Calculated properties

formula; space group; system; theory; remark; result; experimental value
MgWRh2; P4/mmm, #123; (100) plane strained biaxially by +4.5%; GGA-PBEsol; without LO-TO splitting; highest-frequency Γ mode without LO–TO splitting 228 1/cm; -
Nb2C; Pnnm, #58; -; r²SCAN; -; resistivity ρ at 300 K 21 micro-ohm cm; Nb2C (hcp, P63/mmc): resistivity 65 μΩ cm (298 K)
Pd2NiSi6; P-3m1; -; LDA; -; formation energy -0.3 eV per atom; -
TeSe2; R-3m, #166; (0001) plane strained biaxially by +2%; rev-vdW-DF2; -; "strain energy 5.364 meV atom⁻¹; mean in-plane stress (negative in compression) 1.515 GPa"; -